DFT results

tetragonal Al5Ni2CoRu2 (P4/mmm), (110) surface plane, slab thickness = 6.2 Å | HSE06 | calculated energy gap: 0.00 eV
cubic Tl3Yb (Pm-3m), (111) surface plane, slab thickness = 8.2 Å | HSEsol (remark: 4f levels left out) | calculated energy gap: 0.00 eV
monoclinic NbVO4 (P2/c) | v2-sregTM | calculated energy gap: 0.21 eV
monoclinic Ir5Nb (P2/m) | HSE06 | calculated energy gap: 0.00 eV
cubic CoMn3Si (P213) | HSE06 | calculated energy gap: 0.00 eV
tetragonal AuZr8 (I4/mmm), (100) surface plane, slab thickness = 14.3 Å | PBEsol | calculated energy gap: 0.00 eV
orthorhombic Cu2SiSe3 (Imm2), (010) surface plane, slab thickness = 11.5 Å | HISS | calculated energy gap: 0.98 eV
monoclinic HgPbBaO2Br2 (Cm), (010) surface plane, slab thickness = 8.2 Å | HISS+SOC | calculated energy gap: 4.13 eV
tetragonal Pd2Pt3 (I4/mmm), (110) surface plane, slab thickness = 3.9 Å | HSE06 | calculated energy gap: 0.00 eV
hexagonal K3Bi (P63/mmc) | HSE06 | calculated energy gap: 0.48 eV
Au8Sb, (110) film, ≈13-Å-thick layer | HISS | calculated energy gap: 0.00 eV
baddeleyite-type TaNO, (110) surface plane, slab thickness = 10.5 Å | HSE06 | calculated energy gap: 2.92 eV; vs expt.: bulk TaNO (P21/c): band gap = 2.5 eV
tetragonal RuRb2Cl4Br2 (I4/mmm) | rMS-RPBEl | calculated energy gap: 0.00 eV
SrCaAg (C2/m), (110) surface, 16.1 Å film | PBEsol | calculated energy gap: 0.00 eV
rhombohedral NiPtCoFe (R3m), (11-20) surface plane, slab thickness = 7.8 Å | HSE06 | calculated energy gap: 0.00 eV
tetragonal Pd2ScLa (P4/mmm) | OFR2 | calculated energy gap: 0.00 eV
BaFeRhP2 (I-4m2) | r2SCAN | calculated energy gap: 0.00 eV
orthorhombic Mg2BaO3 (Immm), (100) surface plane, slab thickness = 3.5 Å | HSE06 | calculated energy gap: 3.52 eV
Pb3Sn2Se5 (Immm) | r2SCAN (remark: doubtful: the gap is so narrow that the bands may be crossed or inverted) | calculated energy gap: 0.14 eV
monoclinic W2SiN (P2) | r2SCAN-L | calculated energy gap: 0.00 eV
monoclinic AgGeSiP3 (Cm), (010) surface plane, slab thickness = 7.5 Å | PBEsol+D3(BJ) | calculated energy gap: 0.24 eV
orthorhombic TaYN2 (Pnma), (010) surface plane, slab thickness = 6.4 Å | HSE12s+SOC | calculated energy gap: 0.00 eV
CaWO4 (I41/amd), (100) surface, 11.0 Å film | HSE06 | calculated energy gap: 5.98 eV
HfZrSeTe3 (Cm), sheet, 1 layer | r2SCAN+D3(BJ) | calculated energy gap: 0.00 eV
AlCu2, (001) film, ~11 Å thick, outermost Al replaced by Ag | HISS | calculated energy gap: 0.00 eV
hexagonal BiCuBa (P-6m2), (11-20) surface plane, slab thickness = 4.6 Å | HISS | calculated energy gap: 1.03 eV
trigonal ZnCd5Te6 (P31m), (10-10) surface plane, slab thickness = 20.4 Å | PBEsol | calculated energy gap: 1.16 eV
monoclinic TiV2Ag2S6 (C2/m), (110) surface plane, slab thickness = 9.5 Å | BLYP | calculated energy gap: 0.00 eV
trigonal MoW4Nb (P3m1) | PBEsol | calculated energy gap: 0.00 eV
tetragonal AlZn2AgSe4 (I-42m), (100) surface plane, slab thickness = 11.5 Å | HSE06 | calculated energy gap: 1.94 eV
rhombohedral NiCa4S6 (R-3c) | B1WC | calculated energy gap: 1.21 eV
monoclinic AlInPSb (Cc) | GW (G0W0@r2SCAN) | calculated energy gap: 1.69 eV